First-principles data

KInMoWO8 (P3m1)
functional: rMS-RPBEl
remark: doubtful
hole mass (harmonic mean over directions): 3.139 m_e

KSnAs (R3m)
functional: PBEsol
hole mass (harmonic mean over directions): 0.306 m_e
shear modulus (Hill average): 18.14 GPa
Young's modulus (Hill average): 44.92 GPa
elastic constant C11: 61.03 GPa
elastic constant C12: 18.32 GPa

LiYSe2 (R3m)
functional: SG4
hole mass (harmonic mean over directions): 0.429 m_e

Sr3Lu2Ag2O5Se2 (I4/mmm)
functional: r2SCAN+D3(BJ)
hole mass (harmonic mean over directions): 0.775 m_e

NaAgS (Cmme)
functional: r2SCAN
hole mass (harmonic mean over directions): 0.785 m_e
shear modulus (Hill average): 8.26 GPa
Young's modulus (Hill average): 22.80 GPa
Poisson's ratio (Hill average): 0.380
longitudinal speed of sound in a polycrystal: 3.367 km/s

ordered Mg1.5Zn0.5SnO3 (Pm)
functional: rVV10
hole mass (harmonic mean over directions): 1.691 m_e
shear modulus (Hill average): 43.57 GPa
Young's modulus (Hill average): 114.0 GPa
Poisson's ratio (Hill average): 0.308
longitudinal speed of sound in a polycrystal: 5.660 km/s

SnZnS2 (C2)
functional: optB88-vdW
hole mass (harmonic mean over directions): 0.564 m_e

ZnSiN2 (R-3m)
functional: r2SCAN
hole mass (harmonic mean over directions): 0.668 m_e

CdPtH6 (R-3)
functional: mBEEF
hole mass (harmonic mean over directions): 0.442 m_e

MgZnGe2O6 (C2/c)
functional: r2SCAN
remark: doubtful
hole mass (harmonic mean over directions): 2.446 m_e

KCuTe (Cmcm)
functional: AM05
remark: doubtful
hole mass (harmonic mean over directions): 0.833 m_e

NiSe6IBr (P1)
functional: rVV10
hole mass (harmonic mean over directions): 1.167 m_e
shear modulus (Hill average): 11.20 GPa
Young's modulus (Hill average): 28.72 GPa
highest zone-centre vibration of the computed cell: 274.6 cm⁻¹
energy of mixing from NiSe6Br2 and NiSe6I2 in the P-1 structure: 2.530 meV/atom
Poisson's ratio (Hill average): 0.282

CaCdZnS3 (Cm)
functional: LDA
hole mass (harmonic mean over directions): 0.590 m_e

Y3AlGeO8 (Cm)
functional: r2SCAN+rVV10
remark: doubtful
hole mass (harmonic mean over directions): 2.519 m_e

BaSr3H6Br2 (Cm)
functional: r2SCAN
hole mass (harmonic mean over directions): 0.380 m_e
highest zone-centre vibration of the computed cell: 1053 cm⁻¹
energy of mixing from Ba2H3Br and Sr2H3Br in the P-3m1 structure: 7.816 meV/atom

ordered GeAl1.5Ga0.5O4 (P1)
functional: PBEsol
remark: doubtful
hole mass (harmonic mean over directions): 2.101 m_e

FrRbNa2OBr2 (I4mm)
functional: r2SCAN
remark: doubtful
hole mass (harmonic mean over directions): 2.260 m_e

ordered NaAgBr1.5I0.5 (C2)
functional: TASK
hole mass (harmonic mean over directions): 1.923 m_e

ordered Cd0.25Hg0.25Zn0.5Te (P3m1)
functional: r2SCAN
hole mass (harmonic mean over directions): 0.181 m_e

Rb2AsI5 (I4mm)
functional: LDA
hole mass (harmonic mean over directions): 0.946 m_e

AgSc3As2Se2 (P-4m2)
functional: r2SCAN
hole mass (harmonic mean over directions): 1.023 m_e

CsInCl2 (R-3m)
functional: LDA
remark: doubtful
hole mass (harmonic mean over directions): 1.331 m_e

YSAt (P2_1/m)
functional: HSE03
remark: doubtful
hole mass (harmonic mean over directions): 0.548 m_e

ZnB2SiO6 (R-3)
functional: TASK
remark: doubtful
hole mass (harmonic mean over directions): 2.789 m_e

MgCd3Zn2Se6 (P3m1)
functional: SCAN
hole mass (harmonic mean over directions): 0.371 m_e

ordered NaIn0.5Ga0.5H2 (Amm2)
functional: TASK
hole mass (harmonic mean over directions): 0.263 m_e

CsK3Au2BiSb (Pm)
functional: r2SCAN
remark: doubtful
hole mass (harmonic mean over directions): 2.170 m_e

ZnIn2Se4 (P-42m)
functional: optB88-vdW+U
hole mass (harmonic mean over directions): 0.253 m_e
shear modulus (Hill average): 19.33 GPa
Young's modulus (Hill average): 49.52 GPa
elastic constant C11: 52.68 GPa
elastic constant C12: 30.02 GPa

Al4InNAs4 (Imm2)
functional: r2SCAN+rVV10
hole mass (harmonic mean over directions): 0.364 m_e
energy of mixing from In5NAs4 and Al5NAs4 in the Imm2 structure: -23.51 meV/atom

LiHfPtIn (F-43m)
functional: r2SCAN+rVV10
hole mass (harmonic mean over directions): 0.542 m_e

MgSc2HfO6 (R-3)
functional: PBEsol
remark: doubtful
hole mass (harmonic mean over directions): 2.812 m_e

Sr2BN2I (R-3m)
functional: r2SCAN
remark: doubtful
hole mass (harmonic mean over directions): 3.603 m_e